Relaxed structures from a DFT study of interstitial H at the threading mixed (a+c) dislocation in AlN (P63mc)

They can include metastable forms and reference structures, such as a clean host or a free molecule. Learned potentials proposed many of the starting structures, and made any amorphous part.

The defect in the dipole's cell (Al336HN336, charge -1), relaxed in r2SCAN:
673
Lattice="18.421 -18.8895 1.8583 18.7425 18.8895 -2.6399 0 0 9.9566" pbc="T T T"
N 22.9 11.656 -1.532
Al 27.486 7.229 -1.396
N 19.836 11.704 -1.408
N 16.7 11.776 -1.449
Al 25.938 9.85 -1.259
N 21.583 14.377 -1.256
N 15.332 14.59 -1.258
Al 13.484 9.974 -1.187
N 18.512 14.429 -1.204
Al 24.433 7.204 -1.075
Al 26.067 4.571 -1.041
Al 15.104 7.223 -1.015
Al 22.875 9.871 -0.991
Al 24.467 12.519 -1.006
Al 18.252 7.228 -0.889
Al 21.364 7.205 -0.91
Al 16.642 9.945 -0.943
Al 19.784 9.901 -0.884
Al 15.125 12.719 -0.91
N 20.414 17.107 -0.94
N 17.34 17.183 -0.895
Al 27.885 2.007 -0.777
Al 16.828 4.527 -0.808
Al 19.951 4.526 -0.776
Al 23.032 4.519 -0.846
Al 18.306 12.612 -0.764
Al 21.413 12.571 -0.803
Al 31.386 1.234 -0.653
Al 24.835 1.845 -0.688
Al 34.486 0.99 -0.602
Al 18.671 1.827 -0.589
Al 21.756 1.823 -0.615
Al 29.567 -0.544 -0.523
Al 20.105 15.292 -0.539
Al 17.026 15.356 -0.525
Al 26.632 -0.818 -0.43
N 31.876 4.675 -0.27
Al 18.935 18.023 -0.222
Al 9.444 0.456 -0.072
Al 33.413 3.701 -0.065
Al 28.475 -3.526 -0.038
N 7.092 4.406 -0.019
Al 6.558 0.779 0.063
Al 3.502 0.869 0.083
Al 13.176 -3.681 0.239
N 8.824 7.077 0.278
Al 30.249 -6.179 0.389
Al 5.43 3.535 0.393
N 28.997 4.62 0.354
N 10.379 9.868 0.399
N 10.376 4.264 0.469
N 27.443 7.239 0.484
N 8.726 -4.672 0.645
Al 8.621 3.434 0.597
N 11.964 7.113 0.627
N 25.901 9.875 0.626
Al 11.767 -6.377 0.719
Al 7.187 6.199 0.688
N 13.518 9.963 0.731
N 7.176 -7.281 0.804
Al 30.568 3.832 0.769
N 26.055 4.551 0.84
N 24.416 7.206 0.812
Al 29.022 6.382 0.905
N 15.122 7.206 0.898
N 22.855 9.885 0.901
N 24.422 12.557 0.882
Al 10.255 -9.026 0.989
Al 10.279 -3.878 1.012
N 32.698 -1.509 1.017
N 13.675 4.416 0.951
N 23.041 4.507 1.047
Al 10.362 6.125 1.021
N 18.265 7.218 1.015
N 21.365 7.201 0.986
N 16.663 9.941 0.964
N 19.783 9.906 1.015
N 15.174 12.734 1.004
N 27.928 1.938 1.11
N 16.849 4.505 1.1
N 19.968 4.512 1.124
Al 27.474 8.996 1.053
N 18.308 12.627 1.14
N 21.387 12.596 1.094
Al 8.747 -6.42 1.215
N 5.836 -4.58 1.182
N 31.396 1.426 1.24
N 24.858 1.821 1.212
Al 11.933 8.98 1.153
N 34.508 1.083 1.298
N 12.499 1.615 1.322
N 15.6 1.769 1.305
N 18.692 1.808 1.313
N 21.777 1.806 1.285
Al 25.984 6.337 1.316
Al 13.504 11.827 1.305
H 30.991 -3.727 1.449
N 29.566 -0.562 1.357
Al 27.626 3.73 1.397
Al 13.553 6.268 1.4
Al 15.065 9.044 1.444
Al 24.411 8.979 1.38
N 20.09 15.33 1.358
N 17.075 15.385 1.375
N 7.803 -1.972 1.506
N 20.503 -0.902 1.516
N 23.578 -0.897 1.49
N 26.642 -0.843 1.467
Al 12.156 3.446 1.529
Al 22.926 6.304 1.546
Al 32.52 -3.251 1.624
N 4.743 -1.836 1.623
N 11.317 -1.333 1.632
N 14.344 -0.991 1.632
N 17.425 -0.912 1.559
Al 24.613 3.628 1.637
Al 16.706 6.328 1.588
Al 19.833 6.318 1.632
Al 18.215 9.024 1.584
Al 21.332 8.989 1.561
Al 22.919 11.647 1.556
Al 16.69 11.743 1.607
N 22.322 -14.392 1.717
N 19.208 -14.337 1.745
Al 7.396 -3.752 1.741
N 19.218 -3.609 1.741
N 22.298 -3.614 1.705
N 25.391 -3.592 1.743
Al 34.317 -0.739 1.69
Al 15.316 3.592 1.707
Al 21.543 3.614 1.745
Al 19.839 11.684 1.671
N 18.914 18.07 1.674
Al 31.329 -0.5 1.8
N 9.416 0.487 1.791
Al 18.443 3.622 1.767
N 33.387 3.798 1.808
Al 21.587 14.353 1.829
N 16.152 -14.269 1.91
N 20.926 -11.689 1.873
N 24.07 -11.746 1.918
N 22.533 -9.026 1.916
N 20.917 -6.317 1.858
N 24.031 -6.327 1.876
N 16.161 -3.63 1.86
N 28.504 -3.499 1.878
Al 23.36 0.917 1.92
Al 26.46 0.982 1.859
Al 29.548 1.334 1.912
Al 18.54 14.396 1.879
Al 15.468 14.502 1.88
Al 18.844 -17.974 1.983
N 17.831 -11.644 1.984
N 19.419 -8.992 1.956
N 25.673 -9.048 2.017
N 17.83 -6.306 1.957
N 27.17 -6.286 2.01
Al 4.414 -3.645 2.001
N 6.567 0.818 1.952
Al 14.124 0.841 2.004
N 3.522 0.899 1.98
Al 17.189 0.905 1.982
Al 20.271 0.911 1.961
N 16.337 -8.978 2.138
N 13.149 -3.757 2.105
Al 28.261 -1.661 2.141
Al 33.031 2.02 2.071
Al 20.405 17.078 2.14
Al 20.732 -15.296 2.23
N 14.772 -6.341 2.189
Al 19.002 -1.798 2.196
Al 22.08 -1.798 2.16
Al 25.167 -1.768 2.156
Al 11.176 0.526 2.174
Al 17.345 17.146 2.175
Al 17.664 -15.254 2.321
N 14.767 -11.607 2.266
N 30.331 -6.224 2.312
Al 15.938 -1.82 2.278
Al 9.488 -1.479 2.336
Al 6.355 -1.017 2.291
N 5.452 3.57 2.299
Al 22.468 -12.62 2.423
Al 17.725 -4.504 2.447
Al 20.785 -4.507 2.359
Al 23.879 -4.504 2.362
Al 12.896 -1.967 2.396
Al 3.262 -0.922 2.361
Al 19.37 -12.58 2.461
Al 20.973 -9.905 2.506
Al 24.091 -9.938 2.533
N 13.264 -8.976 2.461
Al 19.392 -7.2 2.517
Al 22.485 -7.217 2.47
Al 25.617 -7.212 2.545
Al 27 -4.441 2.464
N 8.637 3.438 2.488
N 30.426 3.73 2.544
Al 17.894 -9.879 2.624
N 11.716 -6.346 2.597
N 7.212 6.215 2.597
Al 16.315 -12.536 2.661
N 11.726 -11.604 2.686
Al 27.227 -9.968 2.713
Al 16.338 -7.202 2.695
Al 14.713 -4.551 2.655
Al 30.109 -4.379 2.734
Al 8.197 1.597 2.652
Al 5.118 1.743 2.667
Al 2.038 1.806 2.684
Al 28.755 -7.169 2.772
N 10.152 -3.664 2.781
Al 31.963 4.624 2.843
N 28.956 6.361 2.786
Al 14.837 -9.856 2.893
N 10.206 -9.002 2.87
N 10.416 6.121 2.944
N 27.424 8.976 2.936
Al 13.295 -7.212 3.02
Al 7.096 4.372 3.044
Al 13.295 -12.49 3.062
N 8.694 -6.366 3.093
Al 11.708 -4.559 3.112
N 11.971 8.958 3.069
N 25.929 6.307 3.203
N 13.555 11.808 3.216
Al 11.787 -9.862 3.281
N 27.526 3.664 3.263
N 13.584 6.247 3.31
Al 8.797 7.078 3.34
N 24.373 8.964 3.269
N 32.604 -3.195 3.424
N 12.141 3.452 3.422
N 22.887 6.281 3.441
N 15.093 9.031 3.355
N 22.903 11.654 3.446
Al 10.265 -7.255 3.462
N 24.548 3.59 3.529
Al 29.091 4.614 3.467
N 16.707 6.31 3.494
N 19.812 6.3 3.532
N 18.221 9.018 3.488
N 21.315 8.983 3.457
Al 10.359 9.891 3.464
N 16.721 11.747 3.52
N 7.3 -3.667 3.606
N 34.341 -0.661 3.576
N 15.297 3.567 3.614
N 21.496 3.584 3.644
Al 10.416 4.299 3.552
Al 27.486 7.23 3.582
N 19.844 11.698 3.57
N 31.349 -0.494 3.666
N 18.411 3.595 3.671
Al 11.945 7.134 3.687
Al 25.939 9.85 3.72
N 21.594 14.375 3.724
Al 8.848 -4.631 3.762
N 23.312 0.882 3.822
N 26.415 0.945 3.762
N 29.521 1.298 3.8
Al 13.487 9.971 3.786
N 18.544 14.42 3.785
N 15.478 14.483 3.772
N 18.865 -17.935 3.884
Al 7.226 -7.266 3.901
N 4.359 -3.598 3.891
N 14.098 0.804 3.899
N 17.154 0.87 3.881
N 20.228 0.878 3.862
Al 26.068 4.571 3.937
Al 24.434 7.204 3.904
N 28.246 -1.693 4.039
N 11.158 0.554 4.049
N 33.033 2.07 3.956
Al 13.651 4.462 4.012
Al 15.104 7.22 3.963
Al 16.652 9.929 4.036
Al 22.876 9.87 3.988
Al 24.468 12.519 3.973
N 20.422 17.103 4.042
N 20.749 -15.267 4.131
N 18.961 -1.831 4.095
N 22.042 -1.83 4.061
N 25.139 -1.8 4.058
Al 32.763 -1.521 4.102
Al 23.033 4.518 4.132
Al 18.254 7.222 4.09
Al 21.365 7.203 4.069
Al 19.787 9.897 4.095
Al 15.153 12.654 4.083
N 17.35 17.168 4.087
N 17.672 -15.211 4.213
N 15.897 -1.86 4.174
N 9.433 -1.377 4.237
N 6.304 -0.962 4.193
Al 27.884 2.012 4.205
Al 16.828 4.526 4.171
Al 19.952 4.524 4.202
Al 18.312 12.603 4.212
Al 21.416 12.57 4.175
N 22.477 -12.599 4.325
Al 5.857 -4.603 4.28
N 17.681 -4.533 4.34
N 20.753 -4.53 4.257
N 23.861 -4.527 4.267
N 12.878 -2.023 4.274
N 3.22 -0.873 4.26
Al 31.394 1.267 4.334
Al 24.838 1.844 4.291
N 19.368 -12.558 4.357
N 20.964 -9.897 4.404
N 24.096 -9.936 4.44
N 19.363 -7.209 4.412
N 22.471 -7.226 4.373
N 27.001 -4.467 4.375
Al 29.599 -0.531 4.442
Al 34.525 1.036 4.391
Al 12.501 1.685 4.392
Al 15.585 1.801 4.38
Al 18.672 1.826 4.389
Al 21.759 1.821 4.363
Al 20.117 15.288 4.444
N 16.299 -12.506 4.546
N 17.871 -9.87 4.516
N 25.617 -7.227 4.459
N 14.65 -4.587 4.538
N 8.148 1.66 4.542
Al 17.06 15.341 4.477
Al 17.38 -17.018 4.61
N 27.249 -9.981 4.628
N 16.293 -7.215 4.583
N 30.133 -4.408 4.601
Al 7.753 -2.046 4.606
Al 17.413 -0.888 4.637
Al 20.49 -0.885 4.593
Al 23.571 -0.88 4.569
Al 26.651 -0.817 4.551
N 5.081 1.79 4.566
N 2.004 1.851 4.583
N 28.776 -7.195 4.686
Al 4.72 -1.868 4.702
Al 11.29 -1.211 4.728
Al 14.334 -0.947 4.708
N 31.877 4.689 4.71
Al 19.248 -14.366 4.827
Al 22.344 -14.417 4.792
N 14.798 -9.857 4.778
Al 19.212 -3.592 4.821
Al 22.291 -3.599 4.782
Al 25.396 -3.572 4.818
Al 18.937 18.019 4.753
N 13.253 -12.489 4.939
N 13.236 -7.238 4.903
Al 20.916 -6.304 4.936
Al 24.025 -6.312 4.949
Al 16.164 -3.604 4.946
Al 9.446 0.456 4.906
Al 33.415 3.721 4.918
Al 16.213 -14.303 5.003
Al 24.067 -11.752 4.988
Al 20.943 -11.698 4.952
Al 19.434 -8.988 5.037
Al 22.533 -9.02 4.991
Al 17.839 -6.293 5.041
N 11.621 -4.637 4.979
Al 28.566 -3.498 4.952
Al 6.562 0.779 5.041
N 7.094 4.408 4.959
Al 17.868 -11.656 5.07
Al 25.66 -9.037 5.086
Al 27.161 -6.262 5.083
Al 3.51 0.87 5.061
N 11.739 -9.879 5.162
Al 16.366 -8.975 5.227
Al 13.177 -3.681 5.217
N 10.206 -7.284 5.341
Al 14.795 -6.32 5.284
N 28.985 4.633 5.328
N 8.827 7.082 5.255
Al 14.824 -11.624 5.359
Al 30.305 -6.13 5.359
Al 5.433 3.537 5.371
N 10.375 4.265 5.446
N 10.389 9.884 5.373
N 27.439 7.244 5.462
Al 13.308 -8.987 5.555
N 8.728 -4.672 5.623
Al 8.623 3.434 5.576
N 11.962 7.113 5.604
N 25.899 9.877 5.604
Al 11.767 -6.376 5.697
Al 30.559 3.865 5.741
Al 7.19 6.202 5.666
N 13.515 9.951 5.707
Al 11.784 -11.628 5.785
N 7.178 -7.281 5.782
N 26.054 4.552 5.819
N 24.414 7.208 5.791
N 13.675 4.415 5.929
Al 29.017 6.391 5.885
N 15.123 7.203 5.877
N 16.663 9.937 5.945
N 22.853 9.888 5.88
N 24.417 12.559 5.861
Al 10.255 -9.026 5.967
Al 10.279 -3.877 5.991
N 32.727 -1.479 5.991
N 23.041 4.507 6.025
Al 10.362 6.125 5.999
N 18.266 7.217 5.994
N 21.364 7.203 5.965
Al 27.472 9 6.032
N 19.78 9.909 5.995
N 15.154 12.678 5.99
N 27.93 1.941 6.091
N 16.849 4.504 6.079
N 19.969 4.512 6.103
Al 11.93 8.979 6.132
N 18.291 12.627 6.115
N 21.38 12.599 6.072
Al 8.748 -6.42 6.193
N 5.84 -4.581 6.16
Al 32.511 -3.299 6.163
N 31.412 1.403 6.233
N 24.86 1.821 6.19
N 29.579 -0.561 6.321
N 34.524 1.072 6.297
N 12.499 1.615 6.3
N 15.6 1.769 6.284
N 18.692 1.808 6.292
N 21.779 1.806 6.264
Al 25.982 6.338 6.295
Al 13.494 11.803 6.289
N 20.043 15.327 6.341
N 26.655 -0.845 6.446
Al 27.626 3.732 6.378
Al 13.552 6.268 6.378
Al 15.065 9.041 6.422
Al 24.409 8.981 6.359
N 16.94 15.369 6.367
N 17.36 -16.962 6.509
N 7.805 -1.972 6.485
N 17.426 -0.912 6.537
N 20.506 -0.902 6.494
N 23.584 -0.897 6.468
Al 12.157 3.446 6.507
Al 22.925 6.305 6.524
Al 21.33 8.991 6.54
Al 22.914 11.65 6.535
N 4.747 -1.837 6.602
N 11.318 -1.333 6.61
N 14.345 -0.991 6.61
Al 24.612 3.627 6.615
Al 16.707 6.327 6.567
Al 19.833 6.318 6.611
Al 18.214 9.024 6.564
Al 16.683 11.742 6.598
Al 19.829 11.691 6.649
N 18.876 18.059 6.649
N 22.326 -14.389 6.695
N 19.215 -14.33 6.723
Al 7.397 -3.753 6.721
N 19.222 -3.609 6.719
N 22.308 -3.614 6.683
N 25.423 -3.592 6.72
Al 34.327 -0.751 6.68
Al 15.316 3.591 6.685
Al 18.443 3.622 6.745
Al 21.543 3.614 6.723
N 20.921 -6.316 6.837
N 16.163 -3.63 6.838
Al 31.334 -0.509 6.787
N 9.417 0.486 6.769
Al 26.463 0.981 6.837
N 33.389 3.796 6.788
Al 21.561 14.357 6.808
Al 15.248 14.479 6.753
N 16.157 -14.26 6.89
N 20.928 -11.686 6.851
N 24.072 -11.744 6.896
N 19.421 -8.99 6.934
N 22.536 -9.024 6.895
N 17.832 -6.305 6.935
N 24.039 -6.326 6.854
N 28.608 -3.495 6.854
N 6.569 0.817 6.931
Al 20.272 0.911 6.939
Al 23.362 0.917 6.898
Al 29.556 1.333 6.884
Al 18.467 14.397 6.855
Al 18.859 -17.965 6.96
N 17.833 -11.641 6.962
N 25.677 -9.042 6.996
N 27.187 -6.28 6.994
Al 4.418 -3.646 6.981
Al 14.124 0.84 6.982
N 3.525 0.898 6.96
Al 17.19 0.905 6.96
Al 33.036 2.016 7.044
N 16.338 -8.976 7.116
N 13.149 -3.757 7.083
Al 22.084 -1.798 7.138
Al 25.176 -1.768 7.131
Al 28.283 -1.661 7.116
Al 20.381 17.078 7.116
Al 20.736 -15.293 7.208
N 14.768 -11.602 7.244
N 14.773 -6.34 7.167
Al 19.004 -1.798 7.174
Al 11.176 0.526 7.153
Al 17.301 17.131 7.16
Al 17.673 -15.241 7.302
N 30.389 -6.19 7.269
Al 20.791 -4.506 7.336
Al 23.896 -4.501 7.337
Al 15.939 -1.819 7.256
Al 9.488 -1.479 7.315
Al 6.356 -1.018 7.27
Al 3.265 -0.923 7.34
N 5.453 3.568 7.278
Al 19.373 -12.576 7.44
Al 22.47 -12.618 7.401
N 13.264 -8.974 7.439
Al 22.49 -7.214 7.449
Al 17.727 -4.503 7.425
Al 27.056 -4.431 7.441
Al 12.896 -1.967 7.375
Al 20.975 -9.902 7.484
Al 24.094 -9.935 7.512
Al 19.394 -7.198 7.495
Al 25.627 -7.206 7.528
N 8.638 3.437 7.467
N 30.423 3.726 7.511
Al 16.317 -12.53 7.639
Al 17.896 -9.876 7.603
N 11.715 -6.345 7.575
Al 14.714 -4.55 7.633
Al 8.197 1.596 7.63
Al 5.118 1.742 7.646
N 7.21 6.211 7.574
N 11.724 -11.599 7.665
Al 27.234 -9.959 7.688
Al 16.339 -7.201 7.674
Al 28.784 -7.136 7.747
Al 2.04 1.804 7.663
N 10.204 -8.999 7.848
N 10.15 -3.663 7.761
Al 31.963 4.617 7.821
N 28.956 6.359 7.766
Al 14.838 -9.853 7.871
Al 30.281 -4.355 7.859
N 10.415 6.118 7.922
N 27.424 8.976 7.915
Al 13.296 -12.479 8.042
Al 13.295 -7.211 7.998
N 32.162 -3.439 7.986
Al 7.096 4.37 8.022
N 8.691 -6.365 8.072
Al 11.707 -4.558 8.091
N 11.97 8.952 8.05
N 27.527 3.664 8.244
N 25.928 6.308 8.181
N 24.372 8.965 8.248
N 13.528 11.812 8.208
Al 11.786 -9.858 8.259
N 13.585 6.246 8.288
Al 8.794 7.071 8.317
N 15.089 9.036 8.334
Al 10.264 -7.253 8.441
N 12.141 3.451 8.4
Al 29.095 4.61 8.449
N 22.886 6.282 8.419
N 21.313 8.986 8.436
Al 10.347 9.868 8.44
N 24.547 3.591 8.507
Al 10.416 4.297 8.53
N 16.706 6.312 8.473
N 19.81 6.303 8.511
N 18.214 9.027 8.468
N 7.293 -3.666 8.586
N 34.238 -0.763 8.562
N 15.297 3.567 8.592
N 18.411 3.596 8.649
N 21.495 3.585 8.622
Al 8.844 -4.629 8.742
N 31.307 -0.551 8.657
N 26.411 0.945 8.74
Al 11.946 7.13 8.666
N 20.226 0.879 8.84
N 23.309 0.883 8.799
N 29.518 1.282 8.772
N 18.871 -17.938 8.863
Al 7.223 -7.264 8.88
N 4.342 -3.598 8.872
N 14.097 0.804 8.877
N 17.153 0.87 8.859
N 33.017 2.047 8.921
N 22.035 -1.829 9.038
N 25.122 -1.799 9.033
N 28.217 -1.703 9.018
N 11.156 0.554 9.028
Al 13.652 4.462 8.99
N 20.75 -15.268 9.11
N 18.958 -1.831 9.073
Al 32.629 -1.693 9.062
N 17.674 -15.212 9.196
N 20.745 -4.531 9.234
N 23.838 -4.529 9.24
N 15.895 -1.86 9.152
N 9.43 -1.376 9.215
N 6.296 -0.963 9.172
N 3.204 -0.876 9.239
N 19.368 -12.558 9.335
N 22.477 -12.6 9.303
Al 5.846 -4.601 9.259
N 17.678 -4.533 9.317
N 26.931 -4.473 9.34
N 12.877 -2.023 9.253
N 20.963 -9.898 9.383
N 24.093 -9.938 9.418
N 19.362 -7.21 9.39
N 22.467 -7.228 9.351
N 25.609 -7.233 9.437
Al 12.501 1.684 9.371
Al 15.584 1.801 9.358
N 16.299 -12.507 9.525
N 17.87 -9.871 9.494
N 14.649 -4.587 9.517
Al 23.561 -0.877 9.547
N 8.145 1.659 9.52
N 5.076 1.788 9.544
Al 17.389 -17.019 9.594
N 27.242 -9.994 9.602
N 16.292 -7.215 9.562
N 29.897 -4.554 9.578
Al 7.749 -2.045 9.585
Al 17.411 -0.888 9.616
Al 20.485 -0.884 9.572
N 1.992 1.846 9.561
N 28.752 -7.243 9.656
Al 4.709 -1.867 9.68
Al 11.289 -1.211 9.706
Al 14.332 -0.947 9.686
Al 19.249 -14.366 9.807
Al 22.345 -14.418 9.77
N 14.797 -9.859 9.756
Al 19.208 -3.592 9.799
Al 22.279 -3.599 9.759
Al 25.36 -3.572 9.791
N 13.252 -12.492 9.919
Al 20.942 -11.699 9.93
N 13.236 -7.238 9.881
Al 20.914 -6.305 9.914
Al 24.02 -6.312 9.925
Al 16.162 -3.604 9.924
Al 16.214 -14.304 9.982
Al 24.066 -11.754 9.965
Al 17.868 -11.656 10.049
Al 19.433 -8.989 10.016
Al 22.531 -9.021 9.969
Al 17.838 -6.293 10.019
Al 27.157 -6.265 10.047
N 11.621 -4.637 9.958
N 11.739 -9.88 10.14
Al 25.658 -9.041 10.062
Al 16.366 -8.976 10.205
Al 14.824 -11.626 10.339
N 10.206 -7.284 10.32
Al 14.794 -6.321 10.262
Al 13.308 -8.987 10.534
Al 11.784 -11.629 10.764
N 17.335 -16.989 11.487
